When Ba1 O4 Pb1 Sn1 (No. 63) is calculated with PBEsol (remark: without LO-TO splitting), the highest-frequency Γ mode without LO–TO splitting is 727 1/cm. When Ru2AlSi (Fm-3m) is calculated with LDA (remark: without LO-TO splitting), the highest-frequency Γ mode without LO–TO splitting is 360 1/cm.